DFT results

| Compound | Case | Theory | Remark | Minimum segregation energy over all sites, relative to a substitutional site in bulk Ir (negative if bound) [eV] |
|---|---|---|---|---|
| Zn at the Σ9 (114)[1-10] symmetric tilt grain boundary in fcc Ir | one solute atom per 1.25 nm² | PBEsol | the same calculation in r2SCAN missed its lab check | -0.53 |